Nb4AsP3 [Pmm2], under -2% of biaxial strain in the (001) plane ({001} on the underlying tetragonal axes)
functional: LDA+SOC
DOS within ~0.4 eV of E_F: 0.292 states/eV per atom

Al9Ir2 [P2_1/c]
functional: r²SCAN
DOS within ~0.4 eV of E_F: 0.205 states/eV per atom

FeNiPt [P3m1], point defect Ga_Pt, x_Ga = 25%
functional: vdW-DF2
DOS within ~0.4 eV of E_F: 0.898 states/eV per atom
DOS spin polarization near E_F: -49.07 %
M_tot per cell: 14.01 Bohr magnetons
largest local spin magnetic moment μ_spin: 2.715 Bohr magnetons

NbMoCN [P63mc], B substituting for C, 1 in 8
functional: PBE
DOS within ~0.4 eV of E_F: 0.310 states/eV per atom

Al4TaTi [Amm2]
functional: PBEsol
DOS within ~0.4 eV of E_F: 0.432 states/eV per atom

AuCuSi4Ti2 [P-4m2]
functional: PBEsol
DOS within ~0.4 eV of E_F: 0.450 states/eV per atom

Cu2Au7Zn3 [P-62m]
functional: LDA
DOS within ~0.4 eV of E_F: 0.286 states/eV per atom
formation energy referenced to the P-6m2 phases of Cu3Zn and Au3Zn: 24.96 meV/atom

VW2N3 [R32]
functional: RPBE
DOS within ~0.4 eV of E_F: 0.508 states/eV per atom

C15 HfZn2, point defect Ta_Hf, x_Ta = 25%
functional: PBEsol
DOS within ~0.4 eV of E_F: 0.866 states/eV per atom

cubic perovskite BaRuO3 [Pm-3m], Na substituting for Ba, 1 in 7
functional: PBEsol
DOS within ~0.4 eV of E_F: 0.657 states/eV per atom
DOS spin polarization near E_F: 5.91 %
M_tot per cell: 9.658 Bohr magnetons
largest local spin magnetic moment μ_spin: 0.712 Bohr magnetons

Ge3Ti5 [P6_3/mcm], vanadium incorporated on the Ti sublattice (8-fold site), x_V = 10%
functional: PBEsol
DOS within ~0.4 eV of E_F: 0.718 states/eV per atom

Cl7FY8, isolated sheet
functional: PBE
remark: doubtful
DOS within ~0.4 eV of E_F: 1.077 states/eV per atom

AlCNbTi [P-3m1], point defect Sc_Nb, substituted fraction x = 1/8
functional: PBEsol
DOS within ~0.4 eV of E_F: 0.355 states/eV per atom

PbS2Ta [P6_3/mmc], point defect Ga_Pb, x_Ga = 12.5%
functional: PBE
remark: doubtful
DOS within ~0.4 eV of E_F: 0.348 states/eV per atom

Co2Fe3Ni [P-3m1], point defect Cu_Ni, substituted fraction x = 1/6
functional: PBE
DOS within ~0.4 eV of E_F: 0.970 states/eV per atom
DOS spin polarization near E_F: -69.14 %
M_tot per cell: 73.74 Bohr magnetons
largest local spin magnetic moment μ_spin: 2.762 Bohr magnetons

rock salt CZr
functional: LDA
DOS within ~0.4 eV of E_F: 0.156 states/eV per atom